AgCo$_4$Hf [F-43m, #216], neutral Ag-on-Hf antisite, 24-atom cell by r2SCAN => electronic density of states near the Fermi level (within about 0.4 eV) 0.845 states/eV per atom, DOS spin polarization near E$_F$ -57.50 %, total spin magnetic moment of the cell 25.26 μB, maximum local spin moment 1.829 μB